Computed values

ordered Mg0.75Zn0.25O (space group Pm, no. 6) / r2SCAN / cell parameter a: 5.103 Å / cell length b: 3.274 Å / lattice constant c: 5.652 Å / mass per unit volume: 3.557 g cm⁻³ / ⟨dNN⟩: 1.967 Å / lattice parameter β (conventional cell): 90.00 °
ZrAg2K2S4 (space group C222, no. 21) / MACE-MPA-0 (machine-learned potential) / heat of formation: -1.0 eV per atom
CdAuNi2 (space group P4/mmm, no. 123), +1% uniaxial strain along [100] / BEEF-vdW (remark: without LO-TO splitting) / highest optical phonon frequency at Γ: 205 cm-1
Pb3SnS8 (space group R-3, no. 148) / OFR2 (remark: doubtful: the cell and its end members may not have kept one structure) / formation energy referenced to the Pa-3 phases of PbS2 and SnS2: -0.856 meV/atom
Mn3CoMgO8 (space group P6_3mc, no. 186) / r2SCAN (remark: not the ground state; doubtful) / electron effective mass: 2.17 m0
palladium dioxide (space group P-3m1, no. 164) / rev-vdW-DF2 / bulk elastic modulus: 74 GPa
ordered In0.4Al0.6P0.4As0.6 (space group R3m, no. 160) / PBEsol / minimum optical phonon frequency ω_min at the Γ point (imaginary modes negative): 39.06 cm-1
Cu3VS4 (space group P-43m) / optB88-vdW / DOS within ~0.2 eV of EF: 0.208 states/eV per atom
ordered Cd0.5Zn0.5SnO2 (space group Pm, no. 6) / HSE06 / heat of formation: -1.2 eV per atom
Ga2GeO5 (space group Cmcm, no. 63) / MACE-MPA-0 (machine-learned potential) / atomic volume: 11 Å3/atom
Zn5MgO6 (space group P-3m1, no. 164), +1% uniaxial strain along [0001] / r2SCAN / static dielectric constant κ: 22
Ga2Ta (space group P4/mmm, no. 123) / sX-LDA / calculated band gap: 0.0 eV